V-Ni-In compound VNi₆In [P4/mmm, No. 123] by DFT-HSE06 → calculated band gap 0.00 eV
γ-SrRh₂As₂, +3.6% uniaxial strain along [001] by AM05 → calculated band gap 0.00 eV
Mo-Cu compound Mo₂Cu [I4/mmm, No. 139], on the lattice of Mo2Al by DFT-HSE06 → calculated band gap 0.00 eV
NiAl [P213] by OFR2 → calculated band gap 0.00 eV [experiment: NiAl (CsCl structure, Pm-3m): band gap 0 eV (metallic, no gap)]